r2SCAN+rVV10 run on La3CBr5 (#2) finished: Br 4p orbital occupancy per atom = 5.3, normalized first moment of the occupied Br 4p projected density of states about the VBM = -5.06 eV
DFT-r2SCAN run on Ta14NbSn (Cmmm) finished: Ta 5d orbital occupancy per atom = 4.0, normalized first moment of the occupied Ta 5d projected density of states about E_F = -1.78 eV, Nb 4d orbital occupancy per atom = 4.4, normalized first moment of the occupied Nb 4d projected density of states about E_F = -1.72 eV, Sn 5s orbital occupancy per atom = 1.2, normalized first moment of the occupied Sn 5s projected density of states about E_F = -8.71 eV
r2SCAN+U run on LiMoSb2O8 (#65) finished: Mo 4d orbital occupancy per atom = 3.5, normalized first moment of the occupied Mo 4d projected density of states about the VBM = -4.92 eV, Sb 5s orbital occupancy per atom = 0.7, normalized first moment of the occupied Sb 5s projected density of states about the VBM = -9.64 eV, Sb 5p orbital occupancy per atom = 1.0, normalized first moment of the occupied Sb 5p projected density of states about the VBM = -6.21 eV
r2SCAN+U run on Cs2RbCoF6 (#71) finished: F 2p orbital occupancy per atom = 5.8, normalized first moment of the occupied F 2p projected density of states about the VBM = -1.77 eV
r2SCAN+rVV10 run on BaBAsS4 (#62) finished: S 3p orbital occupancy per atom = 4.7, normalized first moment of the occupied S 3p projected density of states about the VBM = -2.23 eV
DFT-r2SCAN run on CoAu3Zn4 (#123) finished: Co 3d orbital occupancy per atom = 8.0, normalized first moment of the occupied Co 3d projected density of states about E_F = -2.18 eV, Au 5d orbital occupancy per atom = 9.8, normalized first moment of the occupied Au 5d projected density of states about E_F = -5.14 eV, Zn 3d orbital occupancy per atom = 10, normalized first moment of the occupied Zn 3d projected density of states about E_F = -7.75 eV
r2SCAN+rVV10 run on Li2HgGa2I6 (#2) finished: Hg 5d orbital occupancy per atom = 9.9, normalized first moment of the occupied Hg 5d projected density of states about the VBM = -6.10 eV, Ga 4s orbital occupancy per atom = 1.4, normalized first moment of the occupied Ga 4s projected density of states about the VBM = -5.42 eV, Ga 4p orbital occupancy per atom = 1.8, I 5p orbital occupancy per atom = 5.4
DFT-r2SCAN run on Y8IrIn2 (#12) finished: Y 4d orbital occupancy per atom = 2.0, normalized first moment of the occupied Y 4d projected density of states about E_F = -1.47 eV, Ir 5d orbital occupancy per atom = 8.1, normalized first moment of the occupied Ir 5d projected density of states about E_F = -2.93 eV, In 5s orbital occupancy per atom = 1.2, normalized first moment of the occupied In 5s projected density of states about E_F = -5.80 eV
DFT-r2SCAN run on SrGd2PdO5 (#127) finished: Gd 5d orbital occupancy per atom = 1.3, normalized first moment of the occupied Gd 5d projected density of states about the VBM = -3.11 eV, Gd 4f orbital occupancy per atom = 7.1, normalized first moment of the occupied Gd 4f projected density of states about the VBM = -2.95 eV, Pd 4d orbital occupancy per atom = 8.5, normalized first moment of the occupied Pd 4d projected density of states about the VBM = -2.43 eV
DFT-r2SCAN run on Mg8Ir2Ga (#12) finished: Ir 5d orbital occupancy per atom = 8.8, normalized first moment of the occupied Ir 5d projected density of states about E_F = -2.35 eV, Ga 4s orbital occupancy per atom = 1.7, normalized first moment of the occupied Ga 4s projected density of states about E_F = -6.23 eV, Ga 4p orbital occupancy per atom = 3.7, normalized first moment of the occupied Ga 4p projected density of states about E_F = -2.43 eV
DFT-r2SCAN run on KPb2IO6 (#14) finished: K 3p orbital occupancy per atom = 6.0, normalized first moment of the occupied K 3p projected density of states about the VBM = -11.81 eV, Pb 6s orbital occupancy per atom = 1.8, normalized first moment of the occupied Pb 6s projected density of states about the VBM = -5.35 eV, Pb 6p orbital occupancy per atom = 1.0, normalized first moment of the occupied Pb 6p projected density of states about the VBM = -2.69 eV
DFT-r2SCAN run on V2MoRh (P4/mmm) finished: V 3d orbital occupancy per atom = 3.8, normalized first moment of the occupied V 3d projected density of states about E_F = -2.29 eV, Mo 4d orbital occupancy per atom = 5.4, normalized first moment of the occupied Mo 4d projected density of states about E_F = -2.67 eV, Rh 4d orbital occupancy per atom = 8.3, normalized first moment of the occupied Rh 4d projected density of states about E_F = -3.56 eV
DFT-r2SCAN run on YGaSi (#194) finished: Si 3p orbital occupancy per atom = 2.9, normalized first moment of the occupied Si 3p projected density of states about E_F = -4.06 eV
DFT-r2SCAN run on CsLiPbF6 (#149) finished: F 2p orbital occupancy per atom = 5.6, normalized first moment of the occupied F 2p projected density of states about the VBM = -0.90 eV
DFT-r2SCAN run on Ti3GaC2 (P63/mmc) finished: Ti 3d orbital occupancy per atom = 2.8, normalized first moment of the occupied Ti 3d projected density of states about E_F = -2.62 eV, Ga 4s orbital occupancy per atom = 1.2, normalized first moment of the occupied Ga 4s projected density of states about E_F = -5.83 eV, Ga 4p orbital occupancy per atom = 2.3, normalized first moment of the occupied Ga 4p projected density of states about E_F = -2.43 eV
DFT-r2SCAN run on Zr2CoSi (#38) finished: Zr 4d orbital occupancy per atom = 3.1, normalized first moment of the occupied Zr 4d projected density of states about E_F = -2.08 eV, Co 3d orbital occupancy per atom = 7.8, normalized first moment of the occupied Co 3d projected density of states about E_F = -2.36 eV, Si 3p orbital occupancy per atom = 3.1, normalized first moment of the occupied Si 3p projected density of states about E_F = -3.02 eV
DFT-r2SCAN run on Sc3Ru2PtGa3 (#189) finished: Ga 4s orbital occupancy per atom = 1.2, normalized first moment of the occupied Ga 4s projected density of states about E_F = -6.77 eV, Ga 4p orbital occupancy per atom = 2.2, normalized first moment of the occupied Ga 4p projected density of states about E_F = -3.09 eV
DFT-r2SCAN run on La6Ag5 (#71) finished: La 5d orbital occupancy per atom = 2.2, normalized first moment of the occupied La 5d projected density of states about E_F = -1.53 eV, La 4f orbital occupancy per atom = 0.1, normalized first moment of the occupied La 4f projected density of states about E_F = -1.34 eV, Ag 4d orbital occupancy per atom = 9.7, normalized first moment of the occupied Ag 4d projected density of states about E_F = -5.12 eV
DFT-r2SCAN run on Ti2CoRhAs2 (#6) finished: Ti 3d orbital occupancy per atom = 2.9, normalized first moment of the occupied Ti 3d projected density of states about the VBM = -1.98 eV, Co 3d orbital occupancy per atom = 8.0, normalized first moment of the occupied Co 3d projected density of states about the VBM = -1.81 eV, Rh 4d orbital occupancy per atom = 8.3, normalized first moment of the occupied Rh 4d projected density of states about the VBM = -3.16 eV
DFT-r2SCAN run on Y2RhIr3Ga4 (#115) finished: Y 4d orbital occupancy per atom = 1.8, normalized first moment of the occupied Y 4d projected density of states about E_F = -2.90 eV, Rh 4d orbital occupancy per atom = 8.4, normalized first moment of the occupied Rh 4d projected density of states about E_F = -2.52 eV, Ir 5d orbital occupancy per atom = 8.1, normalized first moment of the occupied Ir 5d projected density of states about E_F = -2.71 eV
DFT-r2SCAN run on La3Ni2In7 (#65) finished: In 5s orbital occupancy per atom = 1.1, normalized first moment of the occupied In 5s projected density of states about E_F = -5.42 eV, In 5p orbital occupancy per atom = 2.0, normalized first moment of the occupied In 5p projected density of states about E_F = -2.26 eV
DFT-r2SCAN run on Zn8In (#139) finished: Zn 3d orbital occupancy per atom = 10, normalized first moment of the occupied Zn 3d projected density of states about E_F = -7.82 eV, In 5s orbital occupancy per atom = 1.6, normalized first moment of the occupied In 5s projected density of states about E_F = -6.07 eV, In 5p orbital occupancy per atom = 3.4, normalized first moment of the occupied In 5p projected density of states about E_F = -4.03 eV
DFT-r2SCAN run on V5Cr3 (#123) finished: V 3d orbital occupancy per atom = 3.9, normalized first moment of the occupied V 3d projected density of states about E_F = -1.51 eV, Cr 3d orbital occupancy per atom = 5.2, normalized first moment of the occupied Cr 3d projected density of states about E_F = -1.61 eV
DFT-r2SCAN run on Ge2SbO6 (#15) finished: Ge 4s orbital occupancy per atom = 0.5, normalized first moment of the occupied Ge 4s projected density of states about E_F = -10.15 eV, Ge 4p orbital occupancy per atom = 1.0, normalized first moment of the occupied Ge 4p projected density of states about E_F = -6.84 eV, Sb 5s orbital occupancy per atom = 1.3, normalized first moment of the occupied Sb 5s projected density of states about E_F = -8.21 eV